First-principles data

We ran r2SCAN meta-GGA on Cs₂KNa₃F₆ [C2, monoclinic] and found that its mean distance from the K site to its 5 nearest neighbours is 2.498 Å.